First-principles data

Compound	Space group	Theory	Softest optical mode frequency at q = 0 (negative if unstable) [1/cm]	Average lattice thermal conductivity at 300 K [W/mK]	κ$_{lat}$ ⊥ c at 300 K [W/mK]	c-axis phonon thermal conductivity κ$_{ph}$ at T = 300 K [W/mK]	Average lattice thermal conductivity of the isotopically pure crystal at 300 K [W/mK]
CsInS2	I-4m2	PET-OMAD-S (machine-learned potential)	58.84	2.188	2.633	1.300	2.197